hybrid DFT (HSE06) gives cubic KRbO [F4̄3m] a calculated minimum direct band gap of 3.41 eV, a theoretical density of 3.25 g/cc and a decomposition energy (negative if stable) of 11 meV/atom.

DFT-PBE predicts that LiHoPtSn [F-43m] has a theoretical density of 10.67 g/cc and a decomposition energy (negative if stable) of -28 meV/atom.

DFT (r2SCAN) gives monoclinic RhBC₃N₃ [C2/m] (treated as non-magnetic) a theoretical density of 3.32 g/cc, a crystal binding energy relative to isolated atoms of 5.94 eV per atom and a DOS at E_F of 0.112 per eV per atom.

When TiPbO3 (tetragonal, P4mm) is measured, the formation enthalpy is -1145.2 kJ/mol (298 K). DFT (LDA) predicts that cubic TiPbO₃ [Pm3̄m] has a ΔE_f of -2.61 eV per atom.

r²SCAN+rVV10 gives tetragonal TcK₃NCl₄ [P4/mmm] a V/N of 21.5 Å^3/atom.

When Sr(ClO4)2 (phase not stated) is measured, the density is 3 g/cm³ (298 K). DFT (r2SCAN) predicts that Sr(ClO4)2 [I-4] has a theoretical density of 3.06 g/cc, a decomposition energy (negative if stable) of 107 meV/atom and a crystal binding energy relative to isolated atoms of 3.16 eV per atom.

hybrid DFT (HSE06) gives monoclinic AlCl₃ [C2/m] a calculated minimum direct band gap of 6.67 eV.

hybrid DFT (HSE06) predicts that Li2Mn3Te4 [I-42m] has a calculated band gap of 2.49 eV.